First-principles data

- GaN, P_N-As_N complex, charge +1, spin 1/2, about C1 symmetry, nucleus: Ga with 3 N at 1.92 to 1.93 Å and 1 P at 2.28 Å, 5.04 Å from the atom with the most spin: PBEsol on HSE06 geometries ⁶⁹Ga nuclear quadrupole coupling eQV_zz/h 21.1 MHz, N↑ − N↓ in the atom's Voronoi cell 0.052 electrons
- beta-Ga2O3, Va_Ga-Hf_Ga complex, charge 0, spin 1, on the Ga site with 4 O at a mean 1.84 Å and the Ga site with 4 O at a mean 1.84 Å, about C2h symmetry, nucleus: Ga with 4 O at 1.82 to 1.86 Å, 4.28 Å from the atom with the most spin, mean of 2 alike: PBEsol on HSE06 geometries ⁶⁹Ga nuclear quadrupole coupling eQV_zz/h 14.8 MHz, N↑ − N↓ in the atom's Voronoi cell -0.001 electrons